Simulation summary

Compound, Space group, Functional, Result
YMn2CmO3Se2, C222, r2SCAN meta-GGA, energy gain of noncollinear order over the lowest collinear state 0.0 meV per magnetic atom; frozen-geometry noncollinear (NCL) energy gain 0.0 meV per magnetic atom; energy gain of noncoplanar order over the lowest coplanar or collinear state 0.0 meV per magnetic atom; energy gain of the lowest magnetic state found (collinear or noncollinear) over the trial's own order 0.0 meV per magnetic atom; m_net per magnetic atom (spins free to rotate) 0.00 μ_B; net magnetization μ₀M with unconstrained spin directions 0.00 T
Fe4Mo3O14, I-42m, r²SCAN+U, energy gain of noncollinear order over the lowest collinear state 5.3 meV per magnetic atom; frozen-geometry noncollinear (NCL) energy gain 8.1 meV per magnetic atom; energy gain of noncoplanar order over the lowest coplanar or collinear state 0.0 meV per magnetic atom; energy gain of the lowest magnetic state found (collinear or noncollinear) over the trial's own order 5.3 meV per magnetic atom; relative spin angle θ for the closest neighbors that are not collinear 107 °; m_net per magnetic atom (spins free to rotate) 1.00 μ_B